Computed values

Task: estimate the r2SCAN+rVV10//rev-vdW-DF2 result for HBr adsorbed on Si-terminated tetragonal MoSi2(112) precovered with 6.5 Br per nm² (1.24 nm² cell) (remark: the same calculation in rev-vdW-DF2 missed its lab check on clean surfaces; the surface itself rearranges; the layer has a lower arrangement that the search missed).
Answer: E_ads (negative if bound) -0.24 eV and change in adsorption energy relative to the clean surface (positive = weaker binding) 0.07 eV

Q: What does r2SCAN on r2SCAN+rVV10 geometries give for a Hf atom (bonded to 4 N, and to O of the surface) of intact adsorbed Hf(NEt2)4 on hydroxylated m-HfO2(-111) with terminal and bridging OH coverages of 2.3 and 2.3 nm⁻² (surface coverage 0.57 nm⁻²) (remark: at best metastable, as a reacted form is lower)?
A: The Bader charge on Hf in the ground state is 2.41 e, the final-state Bader charge of Hf, including the core-hole charge is 2.40 e and the Bader electrons gained by the adsorbate upon core-hole creation (overestimates the charge transfer) is 0.17.

Task: estimate the optB88-vdW//rev-vdW-DF2 result for the reaction H2* → 2 H* on Al-terminated Al3Ti(110) precovered with 3.6 N(CH3)2 per nm² (1.4 nm² cell) (remark: the same calculation in rev-vdW-DF2 missed its lab check on clean surfaces' barriers; DFT didn't follow the whole path; the clean surface's value is doubtful).
Answer: transition-state destabilisation relative to the clean surface, both energies referenced to the gas (positive = less stable) 0.03 eV

Task: estimate the r2SCAN result for N migration by the interstitial mechanism in Os (P63/mmc) (at the highest saddle for diffusion along [001], N next to 3 Os).
Answer: partial charge on nitrogen from Bader analysis -0.92 e and QTAIM atomic basin volume of N 6.9 Å3

Q: What does rev-vdW-DF2 give for SiF4 adsorbed on Si-terminated Mo3Si(110) precovered with 14.8 Si per nm² (1.35 nm² cell) (remark: the layer has a lower arrangement that the search missed)?
A: The net atoms-in-molecules (AIM) charge of the adsorbate is -0.06 e, the work function shift upon adsorption is -0.03 eV and the highest harmonic wavenumber of the adsorbate is 983 cm^-1.

Q: What does DD-RSH-CAM give for Pt on In's site in wurtzite InN (P63mc) (remark: an unsure finite-size correction; spin-orbit coupling matters here, and is left out; less sure for a partly filled d or f shell; a lower state may be missing; this method missed its lab check)?
A: The trap level E_t − E_v (3+/2+) is 0.32 eV, the trap depth E_c − E_t (3+/2+) is 0.36 eV, the trap level E_t − E_v (2+/+) is 0.59 eV and the trap depth E_c − E_t (2+/+) is 0.09 eV.

Task: estimate the HSE06 result for the Bi-P pair (Bi_{Ge}–P_{Ge}) in Ge-I (at the measured lattice, charge +1, spin 1/2, about Cs symmetry, nucleus: Bi with 3 Ge at 2.70 Å and 1 P at 2.76 Å, part of the defect, 2.76 Å from the atom with the most spin) (remark: this charge is never the stable one; the isotropic part lacks core polarization).
Answer: smallest-magnitude principal value of the ²⁰⁹Bi hyperfine tensor 7309 MHz, ²⁰⁹Bi A_yy (principal hyperfine value intermediate in magnitude) 7327 MHz and largest-magnitude principal value of the ²⁰⁹Bi hyperfine tensor 7616 MHz

Task: estimate the LAK on r2SCAN geometries result for an O atom (neighbours Ga at 1.99 Å (which has 5 O), Zn at 2.03 Å (4 O), Zn at 2.03 Å (4 O), In at 2.22 Å (5 O); 2.44 Å from the defect) at an O vacancy holding one H (charge +1; as H on metal; the missing O was bonded to 3 In and 1 Zn; nearest metals In at 2.0 Å, In at 2.1 Å, Zn at 2.5 Å, In at 2.6 Å and Zn at 3.2 Å) in amorphous indium gallium zinc oxide with an atomic ratio of In:Ga:Zn = 2:1:3 (remark: such values missed their lab check; a learned potential made the glass; the sign means little, as η is near 1).
Answer: ¹⁷O quadrupole coupling constant (C_Q) -1.45 MHz and quadrupolar asymmetry parameter η_Q 0.98

Task: estimate the ωB97X-D3(BJ) result for the gas-phase oxidative addition Ru(CH3)Cp(CO) + HBr → RuH(CH3)CpBr(CO) (remark: a species has a lower, rearranged form).
Answer: d(Br–H) of the broken bond in the product 2.48 Å, product Mayer bond order for the broken bromine–hydrogen bond 0.03, length of the newly formed Ru–Br bond in the product 2.50 Å, Mayer bond order of the new Ru-Br bond in the product 0.86, length of the newly formed Ru–H bond in the product 1.57 Å and Mayer bond order of the new Ru-H bond in the product 0.77

Task: estimate the RPBE on r2SCAN geometries result for amorphous Ni60Nb40 with one added Nb atom (relaxed from the largest voids, site-averaged) (remark: not checked against measurements; a learned potential made the glass).
Answer: heat of solution relative to bulk Nb 0.66 eV and solution energy at the easiest hop's saddle against bulk Nb 1.96 eV

Task: estimate the HSE06 result for a substitutional silicon defect (Si_C) near the SiO2-on-SiC interface (4H polytype, (1-100) plane) (5.6 Å inside the 4H-SiC as measured from interface 2, site with 4 bonds to Si) (remark: one site in one model; this method missed its lab check).
Answer: effective U for charge state +1 0.54 eV

Task: estimate the r2SCAN+rVV10 result for a free-standing (001) film of 6 cation layers cut from antipolar orthorhombic (Pbca) Hf0.5Zr0.5O2 (indexed on a 10.0 × 5.2 × 5.1 Å cell, Hf and Zr in alternate planes, with 2 HF taken up on each face per 53 Å² cell) (remark: not checked against measurements).
Answer: γ_surf (mean of both faces, relative to the crystal and free HF at 0 K) 0.31 J/m2, relative energy ΔE taking the bulk m-phase (P21/c) and isolated HF at 0 K as zero 106.4 meV per cation and relative energy of the parent bulk polymorph, referenced to bulk monoclinic P21/c 22.0 meV per cation

Q: What does HSE06 give for an O vacancy in amorphous In-Ga-Sn oxide (In:Ga:Sn = 4:1:1) (mean over 5 sites with 3 In around the O site) (remark: a learned potential made the glass; not checked against measurements)?
A: The minimum single-hop barrier for vacancy migration, q = +2 is 0.96 eV.

Task: estimate the rev-vdW-DF2 result for COOH* on CO-precovered Mo(110), 10.7 CO nm⁻² (slab area 1.12 × 10⁻¹⁴ cm² per cell) (remark: this method missed its lab check on clean surfaces).
Answer: formation energy relative to H2O(g), CH4(g) and H2(g) 1.45 eV and change in adsorption energy relative to the clean surface (positive = weaker binding) 0.89 eV

Q: What does rev-vdW-DF2 give for CH3CH2O(ads) on Ru(0001) at a preadsorbed 1,5-COD coverage of 1.3 nm⁻² (1.59 nm² cell, cod: 1,5-cyclooctadiene)?
A: The shortest interfacial O–Ru bond, adsorbate O to surface Ru is 2.15 Å, the d_C–H of the adsorbed species is 1.10 Å, the C–C bond distance in the adsorbate is 1.51 Å and the d_C–O of the adsorbed species is 1.44 Å.

Task: estimate the rev-vdW-DF2 result for a 5-atom Mn cluster on bare wurtzite ZnO(10-10) (lowest form found, unreacted with the surface) (remark: the same calculation in r2SCAN+rVV10 missed its lab check; the intact adatom is only metastable; rests on an intact structure that is metastable against reacting with the surface; the flat form isn't level).
Answer: reaction energy for cluster(N) → cluster(N−1) + isolated adatom, all adsorbed 0.24 eV

Task: estimate the HSE06 result for the B-Si pair (B_{Si}–Si_{i}) in diamond cubic Si (total magnetic moment 1 μB for q = 0 and 0 μB for q = -1) (remark: one charge is never the lowest (negative U)).
Answer: mass-weighted lattice relaxation ΔQ between the 0 and -1 charge states 2.18 amu^½ Å and max. atomic displacement, 0/-1 0.26 Å

Task: estimate the PBEsol result for an α-In2Se3-type monolayer of Al2S2Se (S-Al-Se-Al-S from the bottom) (in a form that is polar, but stacked as AbBaC, on its own relaxed lattice) (remark: not checked against measurements).
Answer: total energy referenced to the polar state -9.20 meV per 5-atom cell

Q: What does ωB97X-D3(BJ) give for the gas-phase formation of Rh(NH2)3 and HCl from Rh(NH2)2Cl and NH3 by protonolysis?
A: The transition-state entropy at 298 K and 1 bar relative to the separated reactants, singlet path is -146.2 J/(mol K) and the zero-point contribution to the transition-state enthalpy relative to the separated reactants, singlet path is 0.1 kJ mol⁻¹.

Q: What does transition-state theory on PBEsol with r2SCAN+rVV10's prefactor give for a single Hf adatom at a close-packed step of Ir(100) (remark: the same calculation in r2SCAN+rVV10 missed its lab check on barriers)?
A: The k_terrace per path for hopping (T = 25 °C) is 6.2e-09 s⁻¹, the k_terrace per path for hopping (T = 100 °C) is 8.3e-05 s⁻¹, the k_terrace per path for hopping (T = 250 °C) is 4.2 s⁻¹ and the k_terrace per path for hopping (T = 400 °C) is 1700 s⁻¹.

Q: What does rev-vdW-DF2 give for the transition state for O diffusion into Si/Ti-terminated TiSi(210) (axes b < c < a, the most weakly bound atom of an adsorbed layer of 5.1 O atoms/nm² (5 per cell), with the others left on the surface, between its most stable site on the surface and that up to 2.15 Å deep) (remark: the saddle leads to a state with a displaced host atom)?
A: The lower transverse-mode frequency of oxygen in the rigid-lattice approximation is 475 cm^-1 and the higher of the two O vibrational frequencies perpendicular to the path (host atoms fixed) is 512 cm^-1.

Task: estimate the HSE06 result for the P-H pair (P_{Si}–H_{i}) in HfSiO4 (I41/amd) (charge -1, spin 1/2, about C1 symmetry, nucleus: O with 1 P at 1.78 Å and 2 Hf at 2.09 to 2.23 Å, 1.78 Å from the atom with the most spin) (remark: this charge is never the stable one).
Answer: ¹⁷O isotropic hyperfine coupling constant -110 MHz, uniaxial hyperfine constant b of the oxygen-17 nucleus (A∥ = a + 2b) -12.4 MHz, ¹⁷O quadrupolar coupling constant C_Q -5.14 MHz, electric field gradient asymmetry parameter 0.51, N↑ − N↓ in the atom's Voronoi cell 0.096 electrons and N_s↑ − N_s↓ in the atom's PAW sphere 0.012 electrons

Q: What does r2SCAN on r2SCAN+rVV10 geometries give for a polar o-phase (Pca21) Hf0.5Zr0.5O2 (100) film with 6 layers of metal ions and vacuum on both sides (P ∥ c, alternating Hf/Zr planes, 1×2 supercell, unpassivated, 2 Dy_Hf + 1 V_O per 51 Å² cell, dopants in the topmost cation layer of the face with the lower pre-doping vacuum level) (remark: the same calculation in r2SCAN+rVV10 missed its lab check; the doped film is only metastable; the doped film is only metastable with the dopants in the middle; includes a rearrangement of a face with the dopants in the middle)?
A: The Dy segregation energy relative to the film centre, negative when favourable is -0.391 eV per Dy.

Task: estimate the ωB97M-V/SMD//B3LYP-D4 result for the aqueous cleavage of the Si-O bond of Si(CH2OH)(OH)2-OSiH3 (a cluster model of a low-k film or a silane's monolayer) by F⁻ (3 additional explicit water molecules, 1 M etchant, associative mechanism) (remark: this method missed its lab check).
Answer: Gibbs free energy barrier at 25 °C (largest rise from the reactants or any preceding minimum) 54.7 kJ mol⁻¹, log10(k_Eyring/s⁻¹) per bond at 25 °C with 1 mol/L etchant 3.2 and log k_2 (Eyring, per bond, k_2 in M⁻¹ s⁻¹, 25 °C, infinite dilution) 3.2

Q: What does r2SCAN give for C replacing O, plus added H, near the interface of an amorphous HfO2 layer on amorphous InGaZnO4 (3.1 Å from interface 1 on the amorphous InGaZnO4 side) (remark: one site in one model; includes a wider rearrangement of the stack; its depth differs with its charge; not checked against measurements)?
A: The E_b(H) at constant q = +2 (vs. free H atom, E_b > 0 means bound) is 1.52 eV, the E_b(H) at constant q = +1 (vs. free H atom, E_b > 0 means bound) is 3.76 eV and the E_b(H) at constant q = 0 (vs. free H atom, E_b > 0 means bound) is 3.00 eV.

Q: What does r2SCAN with HSE06 band edges give for a Zr substitutional on Zn in MgZn3Se4 (P-43m) (atomically ordered alloy)?
A: The zero-phonon line energy E_ZPL for capture of a hole by the defect with charge +1 is 1.46 eV, the Franck–Condon shift for hole capture at charge +1 is 0.35 eV, the average vibrational quantum for hole capture by a center of charge +1 is 26 meV, the lower bound to the Huang-Rhys S factor for hole capture at a centre in charge state +1 is 13.7, the classical barrier for nonradiative hole capture in charge state +1 is 0.86 eV and the PL FWHM (300 K, hole capture, initial charge +1) is 0.33 eV.

Q: What does harmonic transition-state theory on rev-vdW-DF2 give for the surface reaction AlCl3* → AlCl2* + Cl* over Al3Sc(111) (Al/Sc termination) at an acac coverage of 2.5 per nm² (2.03 nm² cell, acac: acetylacetonate) (remark: this method missed its lab check on clean surfaces' barriers; the barrier may be too high, as the path starts above the reactants' lowest state; may be too fast, as any rise to the separated fragments isn't counted)?
A: The log₁₀ of the reaction probability per gas-surface collision at 300 °C, without blocking by the layer is 0.0.

Task: estimate the r2SCAN result for Ag on Nb's site in B-Nb2O5 (C2/c) (remark: the spin is unsure).
Answer: unpaired electron count at charge +6 2, unpaired electron count at charge +5 1, unpaired electron count at charge +3 1, unpaired electron count at charge -3 1, unpaired electron count at charge -4 0.0 and Ag local moment for q = +6 (PAW sphere) 0.03 μB

Q: What does r2SCAN give for an O atom (bonded to 1 In and 3 Zn; 3.10 Å from the defect) at an O vacancy holding two H (charge 0; as two H on metals; the missing O was bonded to 2 In and 2 Zn; nearest metals Zn at 2.1 Å, Zn at 2.1 Å, In at 2.2 Å, In at 2.8 Å and Zn at 3.2 Å) in amorphous ternary oxide containing indium and zinc in a mole ratio of 1 to 5 (remark: not checked against measurements; a learned potential made the glass; with the core hole its sign may differ)?
A: The initial-state O 1s binding energy relative to the average for oxygen in the defect-free film is 0.55 eV and the change in the atom's initial-state O 1s binding energy on introducing the defect is 0.23 eV.

Task: estimate the r2SCAN result for an extra Au atom in fluorosilicate glass (SiOF) with 7% F (Fermi level at mid-gap) (remark: not checked against measurements; the glass is a bond-switching model).
Answer: most stable charge state 0.00 e

Task: estimate the HSE06 on r2SCAN geometries result for an In atom (neighbours O at 2.09, 2.19, 2.21, 2.22 and 2.29 Å; H at 1.87 Å; nearest metal In at 3.02 Å; 1.87 Å from the defect) at an O vacancy with one H 2.6 Å away (charge -1; as H on metal; the missing O was bonded to 4 In; the metals nearest to the vacant site are In at 1.8 Å, In at 2.1 Å, In at 2.3 Å, In at 3.0 Å and In at 3.9 Å) in In2O3 in the amorphous phase (remark: such values missed their lab check, which had only other elements; a learned potential made the glass; it may ionize in a larger cell; metals trap two of the electrons, and in HSE06 such forms are almost never as stable as charge +1).
Answer: ¹¹⁵In nuclear quadrupole coupling constant (C_Q) 244 MHz and quadrupolar asymmetry parameter η_Q 0.12

Q: What does HSE06 on r2SCAN geometries give for an O atom (bonded to 2 In and 1 Zn; to 2 In and 2 Zn without the defect; 2.39 Å from the defect) at an O vacancy with one H 4.2 Å away (charge -1; as H on metal; the missing O was bonded to 2 In and 1 Zn; the metals nearest to the vacant site are In at 1.6 Å, In at 1.8 Å, Zn at 2.2 Å, Zn at 2.6 Å and In at 3.4 Å) in InGaZnO4 (amorphous, low density, 5.24 g/cm³) (remark: such values missed their lab check; a learned potential made the glass; metals trap two of the electrons, and in HSE06 such forms are almost never as stable as charge +1)?
A: The ¹⁷O quadrupole coupling constant (C_Q) is 3.70 MHz.